Computed values

* ZnSr₄ (Pm3̄m, no. 221): WC min. optical phonon freq. at Γ (imag. as negative) 26.22 cm-1
* ThCaRbCsSe₄ (P2/m, no. 10): PBEsol bulk elastic modulus 35 GPa
* CuPtTi (P6̄m2, no. 187): r2SCAN electronic DOS in a window of about ±0.2 eV centered on the Fermi energy 0.932 states/eV per atom, average Fermi velocity 4.189 10⁵ m/s, direction-averaged Drude plasma frequency 6.024 eV, bare in-plane plasma frequency ωp,ab 5.436 eV, Drude plasma energy ħω_p along the c axis 7.055 eV, directionally averaged resistivity–mean free path product 6.510 10⁻¹⁶ Ω m²
* W₃Se₂Te₄ (P3m1, no. 156): r2SCAN+rVV10 volume per atom 24.6 Å³ per atom
* In₃As₂ (R3̄m, no. 166): r2SCAN cell parameter a 4.054 Å, c-axis lattice parameter 25.62 Å, crystal density 6.753 g/cm^3, ⟨dNN⟩ 2.804 Å
* RuTi₂Zr (P4/mmm, no. 123): PBEsol formation energy -0.36 eV atom⁻¹
* CsBeP (P4/nmm): PET-OMat-S+D3(BJ) (machine-learned potential) min. optical phonon freq. at Γ (imag. as negative) 64.43 cm-1, lattice thermal conductivity at room temperature, averaged over x, y and z 5.378 W/m·K, phonon thermal conductivity perpendicular to the c-axis at room temperature 7.728 W/m·K, lattice thermal conductivity parallel to c (300 K) 0.678 W/m·K, directionally averaged lattice thermal conductivity at room temperature without isotope scattering 5.378 W/m·K
* La₂PTe (P4/mmm, no. 123): HISS+SOC electronic DOS in a window of about ±0.2 eV centered on the Fermi energy 0.282 states/eV per atom, average Fermi velocity 8.811 10⁵ m/s
* MoSTe (C2/m, no. 12): r2SCAN+rVV10 min. optical phonon freq. at Γ (imag. as negative) -227.3 cm-1
* GaCd₂NaS₄ (I4̄2m, no. 121): PBEsol mean electronic dielectric constant ε∞ 5.442, long-wavelength index of refraction (isotropic average) 2.333, birefringence (ne − no) -0.009
* MgHg3S2Te2 (Amm2): PBEsol min. optical phonon freq. at Γ (imag. as negative) 13.62 cm-1
* AlB (R-3m): PBEsol ρ0λ within the basal plane 7.409 10⁻¹⁶ Ω m², product of resistivity and electron mean free path along the c direction 8.291 10⁻¹⁶ Ω m²